Simulation summary

Formula; Space group; Method; Remark; Result
GeO₈Zr₃; P4̄3m, cubic; rigid-ion Morse (force field); without LO-TO splitting; ω_max(Γ) 901 cm⁻¹
stannite-type CuInS₄Zn₂; -; PET-OMAD-S (machine-learned potential); -; volume 20.0 Å³ per atom
BeZn4Se5; I-4; r²SCAN; without LO-TO splitting; ω_max(Γ) 456 cm⁻¹
AgCo₂Ga₂; P3̄m1, trigonal; PBEsol+DMFT; -; "largest paramagnetic-state d-shell local moment at long times 0.424 μB; max. d-shell μ_inst 1.460 μB; mass enhancement m*/m 1.709"